crystal; space group; method; result
Cr1 F1 K1 O4 Zn1; P-1, triclinic; r2SCAN; κL along the highest-κ direction at 300 K (r2SCAN, BTE) 2.05 W/m-K
Cl6 V1 W1; P-31m, trigonal; r2SCAN+U+rVV10; lowest Γ-point optical phonon frequency across both magnetic orders -69 1/cm